- Y2VIr3 (R-3m), neutral Y-on-Ir antisite, 24-atom cell: r2SCAN meta-GGA average DOS within approximately ±0.4 eV of the Fermi level 0.583 states/eV per atom
- Ti3Mo13 (Amm2), titanium-site zirconium (Zr_Ti) (next to 12 Mo and 2 Ti), 1 in 6: SOGGA average DOS within approximately ±0.4 eV of the Fermi level 0.631 states/eV per atom
- Y3Rh2Au3 (P-62m): HLE17 average DOS within approximately ±0.4 eV of the Fermi level 0.485 states/eV per atom
- TaWMo2Se8 (Cm), neutral molybdenum interstitial (Mo_i), 24-atom cell: rVV10 (remark: doubtful: the cells may differ in a second way, such as a distortion that only some of them made, so their differences needn't come from the stated change) average DOS within approximately ±0.4 eV of the Fermi level 0.304 states/eV per atom